formula  space group  functional  remark  highest-frequency Γ mode without LO–TO splitting [cm-1]
MgSc$_2$Ba  Fm$\bar{3}$m  PET-OMat-S (machine-learned potential)  without LO-TO splitting  165
Zr$_3$Mg  Pmm2  DFT-PBEsol  without LO-TO splitting  258